Simulation summary

We ran DD-r2SCANH on SrCa$_2$CuF$_8$ [P-1] and found that its calculated gap between filled and empty levels is 10.07 eV and its largest spin moment on one atom is 0.888 μB. We ran DFT-r2SCAN on a neutral N$_\text{i}$ center in RhCu$_7$ [Fm-3m] (calculated in a cell of 32 atoms) and found that its largest shift of a host atom is 0.142 Å. When the RhPtCu$_4$ (110) surface [P4/mmm] (5.7 Å thick) is calculated with TM, the density of states within about 0.2 eV of the Fermi level is 0.959 states/eV per atom. We ran GAM on SrAu$_2$Zn$_2$ [P4/nmm] (remark: doubtful: the k-mesh, or the interpolation on it, may be too coarse) and found that its density of states within about 0.2 eV of the Fermi level is 0.475 states/eV per atom.